formula, space group, case, theory, remark, defect formation energy [eV]
TaRhCuGa, F-43m, "neutral missing Ga atom, 32-atom supercell, referenced to the pure elements", r2SCAN, -, 2.1
Mg3Ag7Ga2, I4/mmm, "neutral missing Mg atom (14-fold site), 24-atom supercell, referenced to the pure elements", SevenNet-0 (machine-learned potential), doubtful: it relaxed to a cell whose proportions differ from the given one's by over 8%, 0.9